First-principles data

bare α-Al2O3(0001), surface Al atom (bonded to 3 O, and to F of the adsorbate; 0.5 Å above the adsorbate-free surface's top heavy atom; one of 2 alike) beside reacted WF6 (split into F4W (on Al and O) and 2 × F (on Al)), coverage 0.73 per nm²
functional: r²SCAN on r²SCAN+rVV10 geometries
remark: other products may be lower
Bader charge of Al (ground state): 2.49 e
Bader charge of Al (with the core hole, counting its charge): 3.00 e
range of the initial-state Al 2p3/2 shifts over the like atoms (highest less lowest): 0.27 eV

aluminum interstitial in hydrogenated silicon nitride glass (SiN:H), 20 at.% hydrogen, charge 0, mean over cells' lowest sites
functional: r²SCAN
remark: the glass is a bond-switching model; an electronic state is unsure; charge or spin leaves the guest in some cells; the guest binds to a flaw of the glass in some cells
Bader charge of Al: 2.16 e
net spin moment: 1 μB

bare RuAl(110), surface Al atom (bonded to 6 Ru and 3 Al, and to 2 C and Cr of the adsorbate; 0.1 Å below the adsorbate-free surface's top heavy atom) beside reacted Cr(CO)6 (split into C5CrO5 (on Al and Ru) and CO (on Al and Ru)), coverage 1.00 per nm²
functional: r²SCAN on r²SCAN+rVV10 geometries
remark: other products may be lower
Bader charge of Al (ground state): 2.04 e
Bader charge of Al (with the core hole, counting its charge): 0.73 e

Al_i in amorphous LaAlO3, charge +1, mean over cells
functional: r²SCAN
remark: a learned potential made the glass; a saddle is unconfirmed
Bader charge of Al (at the transition state of migration): 1.21 e
net spin moment (at the transition state of migration): 0 μB
distance from Al to its nearest atom (at the transition state of migration): 1.77 Å
strain energy of the glass (at the transition state of migration): 4.53 eV

IrO2 (space group P42/mnm, #136), diffusion of interstitial Al
functional: r²SCAN
Bader charge of Al (at the transition state): 2.57 e
magnetic moment of Al (at the transition state): 0.0 μB
relaxation volume (at the transition state): 11.3 Å³
shortest Al-O distance (at the transition state): 1.77 Å

Ge, P-Al pair (P_Ge–Al_Ge), at the measured lattice, charge 0, atom: Al with 1 P at 2.41 Å and 3 Ge at 2.45 to 2.46 Å, part of the defect
functional: r²SCAN
Bader charge of Al (ground state): 1.88 e

bare NiAl(110), surface Al atom (bonded to 6 Ni and 4 Al, and to S of the adsorbate; level with the adsorbate-free surface's top heavy atom; one of 2 alike) beside reacted COS (split into CO (on Ni) and S (on Al and Ni)), coverage 1.08 per nm²
functional: r²SCAN on r²SCAN+rVV10 geometries
remark: other products may be lower
Bader charge of Al (ground state): 1.67 e
Bader charge of Al (with the core hole, counting its charge): 0.21 e
range of the initial-state Al 2p3/2 shifts over the like atoms (highest less lowest): 0.07 eV

AlN, vacancy-S pair (V_N–S_N), charge 0
functional: r²SCAN
Bader charge of Al (one atom 2.8 Å from the defect's centre): 2.38 e
Bader charge of Al (one atom 3.2 Å from the defect's centre): 2.18 e
Bader charge of N (one atom 3.3 Å from the defect's centre): -2.39 e
Bader charge of Al (one atom 3.4 Å from the defect's centre): 2.40 e
Bader charge of Al (one atom 3.5 Å from the defect's centre): 2.40 e
Bader charge of N (one atom 3.6 Å from the defect's centre): -2.42 e

Al_i in amorphous ZrO2, charge +3, mean over cells
functional: r²SCAN
remark: a learned potential made the glass
Bader charge of Al (at the transition state of migration): 2.56 e
net spin moment (at the transition state of migration): 0 μB
distance from Al to its nearest atom (at the transition state of migration): 1.72 Å
strain energy of the glass (at the transition state of migration): 6.72 eV

Al substituted at the W position in non-crystalline Ni55W45, mean over sites
functional: r²SCAN
remark: a learned potential made the glass
Bader charge of Al: 1.84 e
Bader volume of Al: 6.0 Å³
magnetic moment of Al: 0.0 μB
distance from Al to its nearest atom: 2.38 Å

CdS (space group P63mc), Al on Cd's site at the I2 stacking fault on (0001), charge +1
functional: r²SCAN
Bader charge of Al (on the site nearest the fault plane): 2.35 e
distance from Al to its nearest atom (on the site nearest the fault plane): 2.295 Å
Bader charge of Al (far from the fault): 2.36 e
distance from Al to its nearest atom (far from the fault): 2.295 Å

single Al atom on Se-deficient freestanding monolayer 1H-WSe2, two neighbouring Se atoms removed from the top surface, where it lands from above
functional: r²SCAN+rVV10
Bader charge of Al: 1.37 e
Hirshfeld moment of Al: 0.13 μB
net spin moment: 1 μB
shortest Al-W distance: 2.52 Å